Computed values

| formula | symmetry | system | method | meta-GGA (r2SCAN) adsorption energy for *H [eV] | meta-GGA (r2SCAN) adsorption energy for *Cl [eV] | difference in adsorption energies (H minus Cl) at the r²SCAN level [eV] |
|---|---|---|---|---|---|---|
| CoSbTe | Pmn21 | (110) surface, slab: large | r²SCAN | -0.16 | -0.62 | 0.46 |